Simulation summary

PBEsol run on ordered In₀.₅Ga₀.₅Sb₀.₇₅P₀.₂₅ (space group Fmm2) finished: ΔE_mix vs. P4̄m2 InGaSb₂ and P4̄m2 InGaP₂ = 22.80 meV atom⁻¹
PBE run on ordered In₀.₅Ga₀.₅Sb₀.₅P₀.₅ (space group I2₁2₁2₁) (remark: doubtful: it includes the strain energy of another functional's geometry) finished: ΔE_mix vs. P4̄m2 InGaSb₂ and P4̄m2 InGaP₂ = 29.01 meV atom⁻¹